Calculated properties

When Au3Zn2CuSi2Te8 (P-4) (temperature: 600, bands: hse06, carriers: holes, doping: 19) is calculated with strained cells' levels (r2SCAN, without spin-orbit coupling), the holes' deformation potential is 2.3 eV. We ran strained cells' levels (r2SCAN, without spin-orbit coupling) on SnGeTe2 (R3m) (temperature: 900, bands: hse06, carriers: holes, doping: 19) and found that its holes' deformation potential is 3.1 eV. When β-FeP4 is calculated with strained cells' levels (r2SCAN, without spin-orbit coupling), the holes' deformation potential is 1.1 eV. When BaAu2S2 (I41/amd) (temperature: 600, bands: hse06, carriers: holes, doping: 19) is calculated with strained cells' levels (r2SCAN, without spin-orbit coupling), the holes' deformation potential is 0.7 eV. When stannite GaZn2CuSe4 is calculated with strained cells' levels (r2SCAN, without spin-orbit coupling), the holes' deformation potential is 1.5 eV. We ran strained cells' levels (r2SCAN, without spin-orbit coupling) on Zn2Sb3As (P21/c) (temperature: 600, bands: hse06, carriers: holes, doping: 19) and found that its holes' deformation potential is 2.6 eV. When PtSbAs (P213) (temperature: 900, bands: hse06, carriers: holes, doping: 19) is calculated with strained cells' levels (r2SCAN, without spin-orbit coupling), the holes' deformation potential is 2.0 eV. We ran strained cells' levels (r2SCAN, without spin-orbit coupling) on CuAgSiTe3 (Cc) (temperature: 600, bands: hse06, carriers: holes, doping: 19) and found that its holes' deformation potential is 2.5 eV. We ran strained cells' levels (r2SCAN, without spin-orbit coupling) on HgAsP (Pna21) (temperature: 600, bands: hse06, carriers: holes, doping: 19) and found that its holes' deformation potential is 2.1 eV. We ran strained cells' levels (r2SCAN, without spin-orbit coupling) on Sn3Te2Se (Pnma) (temperature: 900, bands: hse06, carriers: holes, doping: 19) and found that its holes' deformation potential is 2.6 eV. When MgAg2GeTe4 (I-4) (temperature: 900, bands: hse06, carriers: holes, doping: 19) is calculated with strained cells' levels (r2SCAN, without spin-orbit coupling), the holes' deformation potential is 1.8 eV. We ran strained cells' levels (r2SCAN, without spin-orbit coupling) on Ce2BaRaAs4 (Imma) (temperature: 600, bands: hse06, carriers: holes, doping: 19) and found that its holes' deformation potential is 1.5 eV. When Te4S (P3221) (temperature: 300, bands: hse06, carriers: holes, doping: 19) is calculated with strained cells' levels (r2SCAN, without spin-orbit coupling), the holes' deformation potential is 2.4 eV. When Cd2SbAs (Pca21) (temperature: 600, bands: hse06, carriers: holes, doping: 19) is calculated with strained cells' levels (r2SCAN, without spin-orbit coupling), the holes' deformation potential is 1.7 eV. We ran strained cells' levels (r2SCAN, without spin-orbit coupling) on Au2SbAsTe2 (Cc) (temperature: 600, bands: hse06, carriers: holes, doping: 19) and found that its holes' deformation potential is 2.0 eV. When Au3CsS2 (P-3m1) (temperature: 900, bands: hse06, carriers: holes, doping: 19) is calculated with strained cells' levels (r2SCAN, without spin-orbit coupling), the holes' deformation potential is 2.7 eV.